[rev-vdW-DF2] one Y atom on free-standing monolayer 1H-TaS2 with O in place of one S of the upper face, where it lands from below (remark: the same calculation in r2SCAN+rVV10 missed its lab check): height relative to the layer mid-plane (negative below) = -2.89 Å
[r2SCAN+rVV10//rev-vdW-DF2] surface decomposition of MoO₂I₂* to MoOI₂* + O* on the Si termination of Mo₅Si₃(110) (remark: the same calculation in rev-vdW-DF2 missed its lab check; it probably has a faster way to split): intrinsic activation energy of the surface step, from the adsorbed reactant = 0.28 eV, apparent activation energy relative to the gas-phase reactant = -3.46 eV
[RPBE on rescaled rev-vdW-DF2 geometries] single substitutional W impurity in the surface plane of Cu(111) (remark: the same calculation in rev-vdW-DF2 missed its lab check on pure metals): substitution energy of W for Cu relative to bulk W and bulk Cu = 2.77 eV, impurity segregation energy, E(this site) − E(same site type 4.1 Å deep) = 0.63 eV
[ωB97M-V//r2SCAN+rVV10] alpha-cristobalite SiO₂ (101) surface, single silanol coverage 4.9 /nm², reaction O-Co(C5H5)* + H2O + H2O → O-Co(OH)* + CpH + H2O (co-reactant's ligand exchange; following O-H* + CoCp2 → O-Co(C5H5)* + CpH; the grafted Co is bonded to one O and one OH of the surface), in-plane supercell area 1.63 nm² (remark: not checked against measurements; the reference surface isn't in its lowest form; the reference surface relaxed to a lower form): E_coads of both molecules before reaction, negative = bound = -1.47 eV, net reaction energy including product desorption, from separated reactants to separated products = 0.55 eV, E_rxn with the gaseous product still adsorbed, relative to the separated reactants = -0.19 eV, overall ΔE for desorbing the two volatile by-products = 0.74 eV
[detailed balance with unit sticking on optB88-vdW//rev-vdW-DF2] cyclo[CH(CH2CH3)CH2CH2CH2CH2] adsorbed on Ru(10-15) (remark: the same calculation in rev-vdW-DF2 missed its lab check on binding energies): log10 k_des (s⁻¹) at 200 °C = 5.3, log10 k_des (s⁻¹) at 300 °C = 7.4, log10 k_des (s⁻¹) at 400 °C = 8.8
[r2SCAN+rVV10] Ga-doped wurtzite Al₀.₆₇Sc₀.₃₃N with Ga on 16.7% of cation sites, film orientation (0001), biaxial strain 0%, one Al₂₄Sc₁₆Ga₈N₄₈ SQS, switching path: uniform, via layered hexagonal (remark: this method missed its lab check; real films switch at far lower fields): forward intrinsic coercive field (maximum-slope estimate from the switching path) = 23.6 MV/cm, intrinsic coercive field from the maximum slope of the switching path, backward = 23.6 MV/cm
[scalar-relativistic r2SCAN] free pair of neutral gallium and cesium atoms, lowest-energy electronic solution found, head-on encounter, energy as ECM (remark: not checked against measurements): closest-approach distance at 1 eV = 2.324 Å, closest-approach distance at 3 eV = 2.106 Å, closest-approach distance at 10 eV = 1.791 Å, closest-approach distance at 30 eV = 1.484 Å, closest-approach distance at 100 eV = 1.157 Å, closest-approach distance at 300 eV = 0.900 Å
[DFT-r2SCAN] amorphous InGaZnO4, O atom (bonded to 2 In, 1 Ga and 1 Zn; 3.60 Å from the defect) at interstitial H (charge +1; as a hydroxyl; nearest metals Zn at 2.3 Å, In at 2.5 Å, Zn at 2.6 Å, Ga at 2.6 Å and Zn at 2.8 Å) (remark: not checked against measurements; a learned potential made the glass; without the cell's charged background, about 0.2 eV higher per unit of positive charge; with the core hole its sign may differ): ΔEB(O 1s, initial state) with respect to the pristine-film O average = 0.78 eV, O 1s BE shift (initial state only, same atom, defective minus pristine) = 0.85 eV